Computed values

Within r2SCAN+rVV10, monoclinic (P21/c) HfO2 with Si on 6.25% of the cation sites and Sn on 6.25% of the cation sites (stress-free, one quasi-random Hf28Si2Sn2O64 cell) is found to have a Z*(Si), mean of 4.26 e, a Z*(Hf), mean of 5.09 e, a Z*(Sn), mean of 4.51 e and a Z*(O), mean of -2.50 e.